r²SCAN-D4//ωB97X-D3(BJ) predicts that the capture of a free electron by vapor-phase B(NCO)3 with dissociation to B(NCO)2⁻ + NCO (remark: not checked against measurements) has a thermodynamic energy threshold E_thr at 0 K of 4.41 eV.
RPBE//rev-vdW-DF2 gives the reaction SiI3OC(CH3)(CHC(CH3)(O))* → acac* + SiI3* on Si-terminated NiSi2(111) (acac: acetylacetonate) (remark: only an estimate, as no saddle converged) a transition-state level on the energy profile, with the gas-phase reactant as zero of 0.75 eV.
r²SCAN with HSE06 band edges predicts that Li-site Mo (Mo_Li) in rhombohedral LiNbO3 in #161 (remark: a further charge may be stable) has a highest stable charge state of 5 e and a lowest stable net charge of -1 e.
B2GP-PLYP-D3(BJ)//ωB97X-D3(BJ) gives the gas-phase dissociative electron attachment e⁻ + ZrCpF2 → ZrF2 + Cp⁻ (remark: not checked against measurements; a ground state's spin is unsure) a thermodynamic energy threshold E_thr at 0 K of 2.97 eV.
r²SCAN with HSE06 band edges gives Sn-site Zr (Zr_Sn) in rutile O2Sn an only stable charge state q of 0.00 e.
ωB97M-V//r²SCAN+rVV10 gives the etch step (*O)3SiF + HF(g) + H2O(g) → (*O)2SiF2 + *OH + H2O(g) (HF breaking the Si-O back bond, with H2O as the proton's relay) on amorphous SiO2 with 4.1 OH per nm² (at a site where one Si atom starts bonded to F at 1.58, O at 1.60, O at 1.61, O at 1.63 Å, 1.45 nm² cell) (remark: not checked against measurements; one patch of a glass that a learned potential made; one site of one small amorphous model; the reference surface relaxed to a lower form; the surface is metastable, as it has a lower form) a total co-adsorption energy of the two molecules in the initial state, negative for binding of -1.19 eV, a ΔE (separated reactants → separated products) of -1.32 eV, an energy change from the separated reactants to the products as adsorbed, desorption not included of -1.98 eV and an E_des(product) of 0.66 eV.
rev-vdW-DF2 predicts that SiBrI adsorbed on Si-terminated HfSi(210) (axes b < c < a) (remark: this method missed its lab check) has a formation energy (gas-phase reference states: HBr, SiH4, HI, H2) of -3.21 eV.
ωB97M-V/SMD//B3LYP-D4 predicts that the first intermediate in the aqueous cleavage of the Si-O bond of SiF3-OSi(OH)3 (a cluster model of SiO2) by water (helped by HF) (3 further explicit waters, etchant at 1 mol/L, associative path; at this point: adduct) has a Wiberg index of the scissile Si–O bond to the leaving group of 0.70, a central Si atomic charge (IAO) of 2.05 e and an intrinsic atomic orbital (IAO) charge of the departing oxygen of -1.03 e.